First-principles data

compound  space group  case  theory  remark  substitution energy E_sub [eV]
FrRb2Ag3As2  R-3m, #166  Si_As, 1-in-8 replacement  PBEsol  -  2.0
L12 TiPd3  -  Zn_Pd, 1-in-24 replacement  LDA  doubtful: it includes the strain energy of another functional's geometry  1.1
IrPd7  Fm-3m, #225  Co_Ir, 1-in-4 replacement  SevenNet-0 (machine-learned potential)  -  -0.3
Ag2SeO3  P2_1/c, #14  Sb_Se, 1-in-8 replacement  mBEEF  doubtful: it includes the strain energy of another functional's geometry  0.1
ZrSnS2Se2  P3m1, #156  As_S (next to 3 Zr), 1-in-8 replacement  r2SCAN+D3(BJ)  -  2.8
V4CP2N  P-3m1, #164  S_N, 1-in-4 replacement  r2SCAN  -  1.2
3R-CuInO2  -  Al_In, 1-in-7 replacement  SevenNet-0 (machine-learned potential)  -  -3.3
MgNiO2  Pmmm, #47  Mn_Ni, 1-in-8 replacement  PBEsol  -  -1.3